Task: estimate the PBE0-D3(BJ)//ωB97X-D3(BJ) result for the gas-phase dissociative ionization e⁻ + Ru(C2Me2)(CO)4 → Ru(C2Me2)(CO)3⁺ + CO + 2 e⁻ (C2Me2: 2-butyne) (remark: not checked against measurements).
Answer: E<sub>th</sub> (thermochemical, 0 K) 8.30 eV

Task: estimate the a collision-limit estimate on r2SCAN-D4//PBE0-D3(BJ) result for the gas-phase reaction MoCl5(NCO) → MoCl5 + NCO (remark: not checked against measurements).
Answer: log10 of the upper-bound first-order rate constant (s⁻¹) in the high-pressure limit at 200 °C -2.6, log10 of the upper-bound first-order rate constant (s⁻¹) in the high-pressure limit at 300 °C 1.2 and log10 of the upper-bound first-order rate constant (s⁻¹) in the high-pressure limit at 400 °C 3.8

Q: What does HSE give for interstitial O in amorphous InGaZnO4 (cooled at 270 K/ps) (at a site where it rests at charge 0 as a peroxide ion, with O bonded to Ga at 1.84 Å, Zn at 2.01 Å, and O bonded to In at 2.13 Å, Fermi level at the conduction band minimum, against ½O2) (remark: a learned potential made the glass; not checked against measurements, and a related check on crystals missed; a single hole may be bound too weakly; one site in one model; a lower form of another sort isn't counted)?
A: The formation energy at charge -1 is 0.38 eV.

Q: What does a collision-limit estimate on ωB97M(2)//PBE0-D3(BJ) with Lindemann falloff give for the gas-phase reaction Al(CH3O)Cl2 → AlCl2 + CH3O (remark: not checked against measurements)?
A: The log10 of the upper-bound rate coefficient in s⁻¹ (300 °C, 100 Pa N<sub>2</sub> buffer gas) is -24.3.

Q: What does HSE give for a substitutional H impurity at the N site in hexagonal BN (remark: the host's gap may be too narrow)?
A: The charge-state transition level (2+/0) referenced to the VBM is 1.42 eV, the charge-state transition level (2+/0) under the CBM is 4.10 eV, the charge-state transition level (0/-) referenced to the VBM is 4.99 eV and the charge-state transition level (0/-) under the CBM is 0.53 eV.

Task: estimate the r²SCAN result for H interstitial in an amorphous In-Zn mixed oxide (In:Zn = 1:3 by moles of metal) (charge -1, H coordinated by 2 Zn (1.71 Å, 1.81 Å), nearest-neighbour O of H at 2.68 Å) (remark: a learned potential made the glass; this method's wavenumbers just missed their lab check).
Answer: ω<sub>max</sub> of H (harmonic) 1386 cm^-1 and QTAIM charge of H -0.46 e

Q: What does r2SCAN + a Boltzmann size-effect model give for RhSi (Pnma, No. 62) ((001)-oriented single crystal, current in the (001) plane at 90° to [010], completely diffuse boundary scattering at the surfaces) (remark: not checked against measurements; its bulk resistivity comes from a calculation that missed its lab check)?
A: The thin-film resistivity at 295 K and 5 nm thickness is 379 μΩ cm, the thin-film resistivity at 295 K and 10 nm thickness is 308 μΩ cm and the thin-film resistivity at 295 K and 20 nm thickness is 274 μΩ cm.

Task: estimate the DD-PBE0 result for a-In-Ga-Zn-O (In:Ga:Zn = 4:1:1) containing an O_i defect (at a site where it rests at charge 0 as a peroxide ion, with O bonded to Zn at 2.08 Å, In at 2.16 Å, and O bonded to In at 2.18 Å, In at 2.31 Å, Zn at 2.36 Å) (remark: a learned potential made the glass; not checked against measurements, and a related check on crystals missed; a single hole may be bound too weakly; one site in one model).
Answer: effective correlation energy U_eff -0.86 eV

Task: estimate the scalar-relativistic r2SCAN result for the Na + P system (two neutral atoms in free space) (lowest electronic state found, positive when P carries the partial positive charge).
Answer: dipole moment function μ(R) at R = 0.8 Å -4.59 D, dipole moment function μ(R) at R = 0.9 Å -4.95 D, dipole moment function μ(R) at R = 1 Å -5.17 D, dipole moment function μ(R) at R = 1.1 Å -5.28 D, dipole moment function μ(R) at R = 1.2 Å -5.32 D and dipole moment function μ(R) at R = 1.3 Å -5.31 D

Q: What does optB88-vdW//rev-vdW-DF2 give for the reaction CH2NC* → CH2* + CN* on Si-terminated NiSi2(111) (remark: the same calculation in rev-vdW-DF2 missed its lab check)?
A: The activation energy from the adsorbed reactant is 0.93 eV.

Q: What does r²SCAN give for substitutional carbon (C_O) with additional fluorine near the a-HfO<sub>2</sub>/a-In<sub>2</sub>O<sub>3</sub> heterointerface (6.4 Å into the a-In<sub>2</sub>O<sub>3</sub> from interface 1) (remark: one site in one model; includes a wider rearrangement of the stack; an unsure charge correction; not checked against measurements)?
A: The binding energy relative to interstitial F 5.8 Å into amorphous In<sub>2</sub>O<sub>3</sub>, bound positive, Fermi level at the amorphous In<sub>2</sub>O<sub>3</sub> valence band edge is -2.48 eV, the binding energy of F relative to interstitial F at 5.8 Å into the amorphous In<sub>2</sub>O<sub>3</sub>, positive for bound, E<sub>F</sub> at the a-In<sub>2</sub>O<sub>3</sub> midgap is -1.54 eV and the binding energy (positive if bound) relative to interstitial F 5.8 Å into the amorphous In<sub>2</sub>O<sub>3</sub>, Fermi level at the CBM of amorphous In<sub>2</sub>O<sub>3</sub> is -1.54 eV.

Task: estimate the HSE result for O interstitial in an amorphous In-Zn mixed oxide (In:Zn = 5:1 by moles of metal) (at a site where it rests at charge 0 as a peroxide ion, with O bonded to Zn at 1.98 Å, Zn at 2.05 Å, In at 2.22 Å, and O bonded to Zn at 2.01 Å, In at 2.42 Å, In at 2.44 Å, Fermi level at the conduction band minimum, against ½O2) (remark: a learned potential made the glass; not checked against measurements, and a related check on crystals missed; one site in one model; includes a lasting rearrangement of the glass).
Answer: formation energy at charge -2 -0.17 eV

Q: What does rev-vdW-DF2 give for the CH(O)CHCHCHCH ring adsorbed on Ru(10-15)?
A: The net adsorbate charge (Bader partitioning of the electron density) is -0.73 e, the ΔΦ upon adsorption (1 adsorbate per 1.35 nm²) is -0.32 eV and the highest harmonic vibrational frequency of the adsorbate is 3097 cm^-1.

Task: estimate the HSE06 on r2SCAN geometries result for an O atom (neighbours Ga at 1.85 Å (which has 3 O), Ga at 1.88 Å (4 O), Zn at 1.93 Å (4 O); 3.45 Å from the defect) at an O vacancy (charge +1; the missing O was bonded to 1 Ga and 2 Zn; nearest metals Ga at 1.8 Å, Zn at 2.0 Å, Zn at 2.7 Å, Zn at 2.8 Å and Zn at 2.8 Å) in a-Ga-Zn-O (cation ratio Ga:Zn = 1:5) (remark: a learned potential made the glass; this form is never the stable one in HSE06).
Answer: local s spin magnetization inside the PAW sphere 0.005 electrons and p-projected spin density integrated over the atomic PAW sphere 0.044 electrons

Q: What does ωB97M-V/SMD//B3LYP-D4 give for the cleavage of the Si–H bond in the SiH<sub>2</sub>(GeH<sub>3</sub>)–H cluster model of SiGe by OH⁻ in aqueous solution (1 M etchant, 3 more waters treated explicitly, associative channel) (remark: this method missed its lab check)?
A: The electronic energy of the product complex relative to the isolated reactants is -92.4 kJ mol⁻¹.

Q: What does r2SCAN+rVV10//rev-vdW-DF2 give for SiBr<sub>3</sub>N(CH<sub>3</sub>)<sub>2</sub>* → SiBr<sub>2</sub>N(CH<sub>3</sub>)<sub>2</sub>* + Br* on the Si-terminated NbSi<sub>2</sub>(10-12) surface (remark: not checked against measurements)?
A: The reaction energy E<sub>rxn</sub>, non-interacting separate adsorbates is -1.78 eV.

Task: estimate the r²SCAN result for Gd-doped wurtzite GaN with Gd on 16.7% of cation sites ((0001) film, biaxial strain ε = -3%, one quasi-random cation arrangement in a Ga<sub>40</sub>Gd<sub>8</sub>N<sub>48</sub> cell) (remark: not checked against measurements).
Answer: lattice constant a 3.199 Å and unit-cell dimension along the c axis 5.401 Å

Q: What does ωB97X-D3(BJ) give for gaseous MgCp2⁺ (doublet, cation of: bis(cyclopentadienyl)magnesium)?
A: The ZPE correction is 4.516 eV.

Q: What does PBEsol on r2SCAN geometries give for the Li interstitial at a 1SSF(3,1) on (0001) in SiC (P6<sub>3</sub>mc, No. 186) (4H polytype, Zhdanov symbol read towards the Si-terminated face, charge state q = +1) (remark: not checked against measurements)?
A: The ΔE<sub>seg</sub> (most stable site in or adjacent to the polar fault vs. the side where the guest is lower in energy, < 0 if bound) is 0.009 eV.

Task: estimate the r²SCAN result for polar orthorhombic (Pca21) ZrO2 with Ti on 6.25% of the cation sites ((111) film at 0% biaxial strain, one quasi-random Zr30Ti2O64 cell, single domain, axis 1 the long one and 3 along the polarization as counted from fluorite) (remark: not checked against measurements).
Answer: effective piezoelectric coefficient d<sub>33</sub>,f of a clamped film along the film normal -2.96 pm/V

Q: What does rev-vdW-DF2//r2SCAN+rVV10 give for TaCl5 adsorbed on amorphous SiO2 with 4.1 Si-CH3 per nm² (coverage 0.69 per nm², intact) (remark: not checked against measurements; one small patch, and a learned potential made the glass)?
A: The binding energy to the surface (negative if bound) is -0.43 eV.

Task: estimate the RPBE ΔSCF on r2SCAN+rVV10 geometries result for an N atom (bonded to 2 C and Ti, and to Mo of the surface; one of 3 alike) of intact adsorbed Ti(NMe2)4 on bare Mo(110) (coverage 0.89 per nm²) (remark: not checked against measurements).
Answer: XPS chemical shift of N 1s relative to nitrogen bonded to 2 C and Ti in gaseous tetrakis(dimethylamido)titanium, corrected by adding the adsorbate-free substrate's work function 0.32 eV

Task: estimate the r²SCAN result for a Zn atom (bonded to 4 O; to 5 O without the defect; 3.98 Å from the defect) at interstitial H (charge -1; as a hydroxyl; nearest metals In at 2.4 Å, Zn at 2.5 Å, In at 2.6 Å, Zn at 2.6 Å and Ga at 3.5 Å) in amorphous multicomponent oxide with In, Ga and Zn cations in a mole ratio of 1:1:4 (remark: such values missed their lab check; a learned potential made the glass; it may ionize in a larger cell; metals trap two of the electrons, and in HSE06 such forms are almost never as stable as charge +1).
Answer: C_Q (e²qQ/h) of ⁶⁷Zn -11.6 MHz and asymmetry η<sub>Q</sub> of the quadrupole coupling tensor 0.30

Task: estimate the r2SCAN+rVV10 result for the reaction Si-CH3 + H2 → Si-H + CH4 of one molecule with one Si-CH3 bond in porous organosilica glass (SiCOH) with Me/Si = 2/3 (simulation cell: Si<sub>27</sub>C<sub>18</sub>O<sub>45</sub>H<sub>54</sub>) (at one 1.83 Å bond picked for a low product, with the attacked Si bonded to 3 O and 1 C, and the leaving C to 3 H and 1 Si at angles of 110°, 110° and 111° to the bond, in the product) (remark: the glass is a bond-switching model).
Answer: QTAIM charge of the attacked Si center 3.13 e and Bader charge on the attacking H atom of the molecule -0.66 e